compound & system & theory & remark & ⟨d⟩ of the stretching bonds [Å] & interatomic force constant along the bond axis, from the Cartesian Hessian [eV/Å²] \\
\hline
α-cristobalite SiO2(101) with 4.9 single silanols per nm² & band of the antisymmetric C-H stretch of CH3 bonded to N (the higher in wavenumber of 2 such; 6 modes per cell) at the reacting site after the step Hf-O-H* + Zr(NMe2)4 → Hf-O-Zr(NMe2)3* + HNMe2 (earlier: HfCl4 binds at O-H and loses Cl as HCl, then H2O replaces the grafted group's Cl with OH, releasing HCl (three times)), 1.6 nm² cell & r2SCAN+rVV10 & the product may have lower forms & 1.095 & 29.1 \\